Computed values

crystal & symmetry & case & method & remark & result \\
\hline
α-Al2O3 & R-3c & Co on Al's site, net spin 1 μB at charge +1 and 0 μB at charge 0 & DFT (r2SCAN) & such values missed their lab check & relaxation energy (charge +1, from the geometry of charge 0) 0.82 eV; Huang Rhys factor (charge +1, from the geometry of charge 0) 9.0; effective phonon energy (charge +1, along the +1/0 configuration coordinate) 79 meV; relaxation energy (charge 0, from the geometry of charge +1) 0.87 eV; Huang Rhys factor (charge 0, from the geometry of charge +1) 9.4; effective phonon energy (charge 0, along the +1/0 configuration coordinate) 82 meV \\
Mo(CH2CHCH2)Cp(CO)2 adsorbed on Mo(111) & - & - & detailed balance with unit sticking on RPBE//rev-vdW-DF2 & the same calculation in rev-vdW-DF2 missed its lab check on binding energies; some starts fell apart, so it may be short-lived & log10 of the desorption rate constant in s⁻¹ (200 °C) -2.4; log10 of the desorption rate constant in s⁻¹ (300 °C) 1.7; log10 of the desorption rate constant in s⁻¹ (400 °C) 4.5 \\
clean c-TaN(100) with a distorted structure & - & surface Ta atom (bonded to 5 N, and to O of the adsorbate; 0.4 Å below the adsorbate-free surface's top heavy atom) beside reacted SiMe3(OMe) (split into C3H9Si (on N) and CH3O (on Ta)), surface coverage 0.65 nm⁻² & r2SCAN ΔSCF on r2SCAN+rVV10 geometries & its lab check passed, but had no case like this; the thin slab distorts; the surface is metastable, as it has a lower form; the slab is probably too thin, so it may be 0.4 eV off; its calibration, in a metal, may not carry over; other products may be lower & core-level Ta 4f7/2 binding energy (from the Fermi level, calibrated to one measured line) 24.26 eV \\
ordered Hf$_{0.5}$Zr$_{0.5}$O$_2$ & Pc, monoclinic & defect pair of substitutional N on the O site and substitutional N on the O site, polar orthorhombic phase, Hf and Zr in alternate (001) planes, charge +3, spin 1/2, on the O site with 2 Hf and 1 Zr at a mean 2.11 Å and the O site with 2 Hf and 2 Zr at a mean 2.19 Å, about C1 symmetry, nucleus: O with 2 Zr at 2.14 to 2.31 Å and 2 Hf at 2.19 Å, 4.39 Å from the atom with the most spin & r2SCAN on HSE06 geometries & - & quadrupole coupling eQVzz/h of ¹⁷O -0.75 MHz; net spin on the atom (in its Voronoi cell) 0.008 electrons \\
bare Rh(111) & - & ordered monolayer of the alkyne C10H18 (R-C≡CH → RCC* + ½ H2, R = octyl), 4.6 molecules per nm², 2 per cell & rev-vdW-DF2 & this kind of calculation missed its lab check; such changes were mostly too negative & change in work function on coating -1.46 eV \\
gaseous HfH(NMe2)2 & - & name: bis(dimethylamido)hydridohafnium & binary-encounter-Bethe (BEB) theory on G0W0 levels//ωB97X-D3(BJ) & not checked against measurements & electron-impact ionization rate coefficient (Maxwellian electrons, kT = 2 eV) 2e-15 m³/s; electron-impact ionization rate coefficient (Maxwellian electrons, kT = 3 eV) 9.9e-15 m³/s; electron-impact ionization rate coefficient (Maxwellian electrons, kT = 5 eV) 4.5e-14 m³/s; electron-impact ionization rate coefficient (Maxwellian electrons, kT = 10 eV) 1.9e-13 m³/s \\
α-quartz SiO2(10-10) with 7.6 vicinal silanols per nm², after adsorbing 3.1 HF per nm² & - & in-plane supercell area: 1.31 nm2 & r2SCAN+rVV10 & from a provisional projection & mean F-Si ICOHP (added F bonded to 1 Si) -8.96 eV; mean F-Si bond order ICOBI (added F bonded to 1 Si) 0.65 \\
the aqueous cleavage of the Sn-O bond of Sn(OH)F2-OSn(OH)3 (a cluster model of SnO2) by H2O2 (keeping its O-O bond) & - & 3 further explicit waters, etchant at 1 mol/L, a path on which the metal first binds the new group & ωB97M-V/SMD//B3LYP-D4 & this method missed its lab check; includes the metal's uptake of water; the metal may hold too few waters; forms with a further bridge, which can be much lower, were left out & electronic energy of the reactant complex relative to the separated reactants -199.7 kJ/mol; electronic energy of the first transition state relative to the separated reactants (Sn-O forms) -174.8 kJ/mol; electronic energy of the intermediate relative to the separated reactants (with the bond whole and a new group other than water on the metal) -203.2 kJ/mol; electronic energy of the product complex relative to the separated reactants -178.1 kJ/mol \\